DFT results

Compound, Symmetry, Case, Method, Result
Ba2CaZn3O3S3, R3, -3% biaxial strain in the (0001) plane, GGA-PBEsol, cell volume per atom 19 Å^3/atom
Ga3In3SSe5, "Cm, no. 8", -, HSE06+D3(BJ), lowest optical phonon frequency at Γ (imaginary shown as negative) 46.71 1/cm